DFT results

We ran DFT-HSE06 on the Sc_Ga–Fe_Ga complex in wurtzite gallium(III) nitride (charge +1, spin 2, about C1 symmetry, nucleus: Ga with 4 N at 1.92 to 1.97 Å, 3.24 Å from the atom with the most spin) (remark: the isotropic part lacks core polarization) and found that its ⁶⁹Ga isotropic hyperfine coupling is 16.0 MHz and its anisotropic part (A∥ − a_iso)/2 of the ⁶⁹Ga hyperfine interaction is 1.69 MHz. We ran DFT-HSE06 on the Si_Ga–Li_Ga complex in beta-gallia (charge +1, spin 1, on the Ga site with 4 O at a mean 1.84 Å and the Ga site with 4 O at a mean 1.84 Å, about C1 symmetry, nucleus: Ga with 6 O at 1.91 to 2.09 Å, 2.0 Å from the atom with the most spin) (remark: the isotropic part lacks core polarization) and found that its ⁶⁹Ga isotropic hyperfine coupling is -37.6 MHz and its anisotropic part (A∥ − a_iso)/2 of the ⁶⁹Ga hyperfine interaction is -0.34 MHz. We ran PBEsol on HSE06 geometries on the Si_As–Ga_As complex in cubic gallium(III) arsenide (charge +1, spin 1, about Cs symmetry, nucleus: Ga with 3 As at 2.43 to 2.46 Å and 1 Ga at 2.58 Å, 2.58 Å from the atom with the most spin) (remark: the ground state is unsure; a mean over unlike nuclei or directions; not a gapped ground state in this method; the isotropic part lacks core polarization) and found that its ⁶⁹Ga isotropic hyperfine coupling is 57.7 MHz and its anisotropic part (A∥ − a_iso)/2 of the ⁶⁹Ga hyperfine interaction is 16.6 MHz.